DFT results

GGA-PBEsol predicts that Zn on B's site in cubic BAs (charge -1) has an on-site force constant of Zn (in any direction) of 14.5 eV/Å².

HISS predicts that missing O atom with N added, near the boundary of amorphous Al2O3 on amorphous InGaZnO4 (depth in a-Al2O3 = 1.2 Å, relative to interface 1) (remark: one site in one model; includes a wider rearrangement of the stack; a lower structure may be missing; not checked against measurements) has a binding energy (positive if bound) relative to a free N atom (charge +2 before and after) of 1.85 eV, a binding energy (positive if bound) relative to a free N atom (Fermi level at mid-gap of amorphous InGaZnO4) of 1.85 eV and a binding energy (positive if bound) relative to a free N atom (Fermi level at the CBM of amorphous InGaZnO4) of 4.99 eV.

ωB97M-V//ωB97X-D3(BJ) gives the gas-phase dissociation InH2(tBu)⁻ → InH2 + tBu⁻ (remark: not checked against measurements) a dissociation energy at 0 K of 2.92 eV.

r2SCAN+rVV10 predicts that the reaction Al-O + H2S → Al-SH + H-O of one molecule with one Al-O bond in amorphous Al2O3 (at one 1.88 Å bond picked for a low transition state and for a low product, with the attacked Al bonded to 5 O, and the leaving O to 3 Al at angles of 94° and 131° to the bond) (remark: a learned potential made the glass; other bonds change too; the attacked bond doesn't fully break) has a zero-point correction to the reaction energy (from the free gas and the empty glass) of 0.16 eV.

rev-vdW-DF2 on r2SCAN+rVV10 geometries predicts that the reaction Si-N + HF → Si-F + H-N of one molecule with one Si-N bond in amorphous Si3N4 (at one 1.66 Å bond picked for a low transition state, with the attacked Si bonded to 4 N, and the leaving N to 3 Si at angles of 113° and 121° to the bond) (remark: the same calculation in r2SCAN+rVV10 missed its lab check on reaction energies; a learned potential made the glass; the attacked bond doesn't fully break) has a reaction energy (from the free gas and the empty glass, negative if favourable) of -1.56 eV.

optB88-vdW//r2SCAN+rVV10 gives the reaction aniline → NHPh* + H* (by N-H scission, opening one of the surface's Si-O bonds) on amorphous SiO2 with 4.1 Si-CH3 groups/nm² (surface cell area 1.45 nm²) (remark: not checked against measurements; may include the release of crowding strain; one patch of a glass that a learned potential made; the slab may have a lower form) a reaction energy (from the separated reactants to the adsorbed products) of -0.42 eV.

RPBE//rev-vdW-DF2 predicts that the reaction Ru(hfac)2(CO)2* + O* → Ru(CF3C(O)CC(CF3)O)(hfac)(CO)2* + OH* on Ru(0001) (hfac: hexafluoroacetylacetonate) has an activation barrier from the separately adsorbed reactants of 1.65 eV.

scalar-relativistic r2SCAN gives the isolated neutral Li–Sr diatomic system (lowest electronic state identified) a highest occupied orbital energy (0.35 Å apart) of -3.60 eV, a highest occupied orbital energy (0.4 Å apart) of -3.49 eV, a highest occupied orbital energy (0.45 Å apart) of -3.48 eV, a highest occupied orbital energy (0.5 Å apart) of -3.41 eV, a highest occupied orbital energy (0.6 Å apart) of -3.26 eV and a highest occupied orbital energy (0.7 Å apart) of -3.05 eV.